DFT results

* SrMgZnGa2 in I-4m2, at 3 GPa: GGA-PBEsol (remark: without LO-TO splitting) highest zone-center phonon frequency 268 cm⁻¹
* BaEu4Na in P4/mmm: r²SCAN (remark: without LO-TO splitting) highest zone-center phonon frequency 122 cm⁻¹